Computed values

| Formula | Theory | Remark | Result |
|---|---|---|---|
| CH3CH2OH(ads) → CH3CH2O(ads) + H(ads) on the Mo(110) surface | harmonic transition-state theory on r2SCAN+rVV10//rev-vdW-DF2 | the same calculation in rev-vdW-DF2 missed its lab check on barriers | log10 of the forward rate constant in s⁻¹ at 200 °C 11.8; log10 of the forward rate constant in s⁻¹ at 300 °C 12.0; log10 of the forward rate constant in s⁻¹ at 400 °C 12.2; log10 of the reverse rate constant in s⁻¹ at 300 °C, per site at unit coverages -3.6; log10 of the reactive sticking probability at 300 °C 0.0 |
| CH3CO* + O* -> CH2CO* + OH* on Ru (10-15) | harmonic transition-state theory on optB88-vdW//rev-vdW-DF2 | the same calculation in rev-vdW-DF2 missed its lab check on barriers | log10 of the site-normalized forward rate constant in s⁻¹ at unit coverages, 200 °C 0.2; log10 of the site-normalized forward rate constant in s⁻¹ at unit coverages, 300 °C 2.3; log10 of the site-normalized forward rate constant in s⁻¹ at unit coverages, 400 °C 3.7; log10 of the reverse rate constant in s⁻¹ at 300 °C, per site at unit coverages 4.0 |